DFT results

With vdW-DF-C09, we obtain for Y substituting for Au in A15 AuV3 (Pm-3n) (1/8 substitution) (remark: doubtful: it includes the strain energy of another functional's geometry) a substitution energy E_sub of 2.64 eV. With MS-PBEl, we obtain for I substituting for S (site 2 of 3) in ZrS3 (P21/m) (1 in 24) (remark: doubtful: it includes the strain energy of another functional's geometry) a substitution energy E_sub of 1.12 eV. Calculations on S substituting for P (3-fold site) in CdCsInP2 (C2/m) (1/12 substitution) with PBEsol+D3(BJ) (remark: doubtful: it includes the strain energy of another functional's geometry) yield a substitution energy E_sub of -1.04 eV. With PBEsol, we obtain for Hg substituting for In (next to 4 As) in As4In5N (I-4) (1/20 substitution) (remark: doubtful: it includes the strain energy of another functional's geometry) a substitution energy E_sub of 0.81 eV. Calculations on Si substituting for Ga (next to 4 Cu, 9 Ga and 1 Sc) in ScCu5Ga7 (Cm) (1 in 14) with HSE06 yield a substitution energy E_sub of 0.59 eV. With r2SCAN+D3(BJ)-ATM, we obtain for In substituting for Ga (next to 1 As and 3 P) in AsGa3P2 (P63mc) (1/24 substitution) a substitution energy E_sub of 0.41 eV. With r2SCAN+SOC, we obtain for B substituting for C (next to 3 Si and 1 W) in C6Si5W (P2) (1/12 substitution) (remark: doubtful: it includes the strain energy of another functional's geometry) a substitution energy E_sub of 0.22 eV. With HSE06, we obtain for Mg substituting for Ni in epsilon-FeSi-type NiSi (1/16 substitution) (remark: doubtful: it includes the strain energy of another functional's geometry) a substitution energy E_sub of 2.86 eV. With PBEsol, we obtain for Ag substituting for Al (4-fold site) in Ca2Al2O5 (Ima2) (1 in 8) a substitution energy E_sub of 8.89 eV. With r2SCAN+D3(BJ), we obtain for Cd substituting for Ag in AgO8P3 (C2/m) (1/4 substitution) (remark: doubtful: it relaxed to a cell whose proportions differ from the given one's by over 8%) a substitution energy E_sub of 0.31 eV. With PET-OMat-S (machine-learned potential), we obtain for Ag substituting for Ni in Al5Fe4Ni (P4/mmm) (1/4 substitution) a substitution energy E_sub of 1.43 eV. Calculations on Se substituting for I (site 3 of 6) in I2Mg (P3m1) (1/24 substitution) with LDA (remark: doubtful: it includes the strain energy of another functional's geometry) yield a substitution energy E_sub of 2.16 eV. Calculations on Pb substituting for Sb in ordered HfSb0.25As0.5P0.25 (P-6m2) (1/4 substitution) with PET-OMat-S (machine-learned potential) yield a substitution energy E_sub of 1.16 eV. Calculations on Au substituting for Ni (11-fold site) in Ni5Si2 (P2/m) (1 in 20) with HSE06 yield a substitution energy E_sub of 1.03 eV. With r2SCAN, we obtain for Re substituting for Ru in Na4RuH6 (R-3c) (1 in 4) (remark: doubtful: the run may have ended in a false, metastable or unconverged electronic or spin state) a substitution energy E_sub of 2.23 eV. With PET-OMAD-S (machine-learned potential), we obtain for Ge substituting for Si in Si (Ia-3) (1 in 64) a substitution energy E_sub of 0.16 eV. Calculations on I substituting for Se (site 2 of 3) in monoclinic Ga2Se3 (1/30 substitution) with PBEsol (remark: doubtful) yield a substitution energy E_sub of 1.37 eV. With SevenNet-0 (machine-learned potential), we obtain for Pt substituting for Pd in As4NiPdSr2 (Pm) (1/4 substitution) a substitution energy E_sub of -0.16 eV. Calculations on Mn substituting for Ti (14-fold site) in Ti3Co4Zn (R-3m) (1 in 12) with SevenNet-l3i5 (machine-learned potential) yield a substitution energy E_sub of 0.95 eV. Calculations on Zr substituting for Ta in 2H-S2Ta (P63/mmc) (1/8 substitution) with r2SCAN+D3(BJ) yield a substitution energy E_sub of -0.83 eV. With PBEsol, we obtain for Pd substituting for Co (next to 4 Co and 8 Ni) in Co3Ni4W (I4/mmm) (1/12 substitution) a substitution energy E_sub of 0.06 eV. With PBEsol, we obtain for Sn substituting for Nb in Nb4O5 (P42/nmc) (1/16 substitution) a substitution energy E_sub of 2.97 eV. Calculations on Na substituting for Ba (site 1 of 2) in KBa2TlI6 (R3) (1 in 8) with r2SCAN yield a substitution energy E_sub of 3.94 eV. Calculations on Se substituting for Si in O4SiZr (I41/amd) (1/6 substitution) with HSE06 (remark: doubtful: it includes the strain energy of another functional's geometry) yield a substitution energy E_sub of 8.73 eV.